Simulation summary

SrAg2SnSi (I4mm, no. 107) | r2SCAN | L* (CIELAB colour) 70 | CIE a* -2 | b* value -5 | C*_ab 5
Y2IrPt3Ge4 (P-4m2, no. 115) | r2SCAN | density of states at the Fermi energy including spin-orbit interaction 0.43 per eV per atom